Calculated properties

formula & system & functional & remark & result \\
\hline
solid Ga(C3H9As)Br3 (C3H9As has SMILES C[As](C)C) & molecular solid crystallizing in P21/m, primitive cell containing 2 formula units & r²SCAN+rVV10//rev-vdW-DF2 & the same calculation in rev-vdW-DF2 missed its lab check on differences between like compounds; melting and decomposition are ignored & log10 of the vapor pressure in Pa (25 °C) -3.6; log10 of the vapor pressure in Pa (100 °C) 0.3; log10 of the vapor pressure in Pa (150 °C) 2.1; log10 of the vapor pressure in Pa (200 °C) 3.5; sublimation temperature at a vapor pressure of 1 Torr 423 K \\
Co(C₅H₅)₂ crystal & molecular solid, space group: P21/c, formula units per primitive cell: 2, packing: hypothetical, from the Fe analog & PBE0-D4//rev-vdW-DF2 & the same calculation in rev-vdW-DF2 missed its lab check on differences between like compounds; melting and decomposition are ignored; this method overstates metal-organics' vapor pressures, on average over tenfold; the crystal's vibrations may need more k-points & log10 of the vapor pressure in Pa (0 °C) 1.4; log10 of the vapor pressure in Pa (25 °C) 2.5; log10 of the vapor pressure in Pa (50 °C) 3.4; log10 of the vapor pressure in Pa (100 °C) 4.9; sublimation temperature at a vapor pressure of 1 Torr 289 K \\
solid Ni(C4H10O2PS2)2 (C4H10O2PS2 has SMILES CCOP(=S)([S-])OCC) & molecular crystal, space group P21/c, 2 formula units per primitive cell & PBE0-D4//rev-vdW-DF2 & the same calculation in rev-vdW-DF2 missed its lab check on differences between like compounds; melting and decomposition are ignored; this method overstates metal-organics' vapor pressures, on average over tenfold; a very soft mode may overstate the entropy and pressure & log10 of the vapor pressure in Pa (25 °C) -5.1; log10 of the vapor pressure in Pa (125 °C) 1.3; log10 of the vapor pressure in Pa (175 °C) 3.3; log10 of the vapor pressure in Pa (225 °C) 5.0; sublimation temperature at a vapor pressure of 1 Torr 418 K \\
solid Ni(C4H7N2O2)2 (C4H7N2O2 has SMILES CC(=N[O-])C(C)=NO) & molecular crystal, space group C2/c & r²SCAN-D4//rev-vdW-DF2 & the same calculation in rev-vdW-DF2 missed its lab check on differences between like compounds; melting and decomposition are ignored; this method overstates metal-organics' vapor pressures, on average over tenfold; the crystal has an imaginary mode & log10 of the vapor pressure in Pa (25 °C) -8.9; log10 of the vapor pressure in Pa (200 °C) 0.4; log10 of the vapor pressure in Pa (250 °C) 1.9; log10 of the vapor pressure in Pa (300 °C) 3.1; sublimation temperature at a vapor pressure of 1 Torr 532 K \\
solid As4O6 (SMILES O1[As]2O[As]3O[As]1O[As](O2)O3) & molecular crystal, space group Fd-3m, 2 formula units per primitive cell & PBE0-D4//rev-vdW-DF2 & the same calculation in rev-vdW-DF2 missed its lab check on differences between like compounds; melting and decomposition are ignored & log10 of the vapor pressure in Pa (25 °C) -9.8; log10 of the vapor pressure in Pa (175 °C) -1.6; log10 of the vapor pressure in Pa (225 °C) 0.1; log10 of the vapor pressure in Pa (275 °C) 1.4; sublimation temperature at a vapor pressure of 1 Torr 582 K \\
solid Ga(C2H7N)H3 (C2H7N has SMILES CNC) & molecular crystal, space group C2/c, 4 formula units per primitive cell & rev-vdW-DF2 & this method missed its lab check on differences between like compounds; melting and decomposition are ignored; this method overstates metal-organics' vapor pressures, on average over tenfold; this functional's sublimation energies depend on the pseudopotentials & log10 of the vapor pressure in Pa (-25 °C) -0.2; log10 of the vapor pressure in Pa (25 °C) 2.2; log10 of the vapor pressure in Pa (75 °C) 4.0; sublimation temperature at a vapor pressure of 1 Torr 296 K \\
solid Hf(C4H9Se)2(C5H5)2 (C4H9Se has SMILES CC(C)(C)[Se-]) & molecular crystal, space group P41212, 4 formula units per primitive cell, hypothetical packing copied from the Zr analogue & r²SCAN-D4//rev-vdW-DF2 & the same calculation in rev-vdW-DF2 missed its lab check on differences between like compounds; melting and decomposition are ignored; this method overstates metal-organics' vapor pressures, on average over tenfold & log10 of the vapor pressure in Pa (25 °C) -2.9; log10 of the vapor pressure in Pa (150 °C) 3.1; log10 of the vapor pressure in Pa (200 °C) 4.5; log10 of the vapor pressure in Pa (250 °C) 5.7; sublimation temperature at a vapor pressure of 1 Torr 397 K \\
solid C3H9Cl3N2Si (SMILES CN(C)N(C)[Si](Cl)(Cl)Cl) & molecular solid crystallizing in P21/c, primitive cell containing 4 formula units & rev-vdW-DF2 & this method missed its lab check on differences between like compounds; melting and decomposition are ignored; this functional's sublimation energies depend on the pseudopotentials & log10 of the vapor pressure in Pa (-25 °C) -1.0; log10 of the vapor pressure in Pa (25 °C) 1.7; log10 of the vapor pressure in Pa (75 °C) 3.6; sublimation temperature at a vapor pressure of 1 Torr 307 K \\